{"compound": "CoSb₂O₃Br₂", "space_group": "P1̄", "method": "r2SCAN+U+rVV10", "density-of-states mass md* for holes [mₑ]": 3.2, "Nv at 300 K [per cm³]": 1.5e+20, "E(VB) − E(VB−1) in the spin channel of the valence-band maximum [eV]": 0.00}
{"compound": "ScZr₅Al₂", "space_group": "Pbam", "method": "DFT-r2SCAN", "unsigned quadrupole coupling constant (QCC) of Al [MHz]": 0.346, "frequency of the uppermost Al NQR line [MHz]": 0.092}